| formula | symmetry | system | theory | result |
|---|---|---|---|---|
| Cs2Ti3MnO9 | C2/m | - | PBE+U | largest on-site spin moment 3.090 μ_B |
| Li2SiO3 | Cmc2_1 | (001) in-plane biaxial strain of -1.2% | DFT-PBEsol | direction-averaged hole mass mh (harmonic mean) 2.497 m_e; total energy per atom referenced to zero strain 1.749 meV per atom; half-trace of the in-plane stress tensor (compression negative) -2.012 GPa |